First-principles data

1. 4H-carborundum, F_C-V_C, 4H, q = 0, S = 1/2, C(k)–C(k) sites, approx. C1 symmetry: DD-PBE0 on HSE06 geometries spin population summed over all C atoms 0.20 electrons, spin population summed over all F atoms 0.10 electrons, spin population summed over all Si atoms 0.70 electrons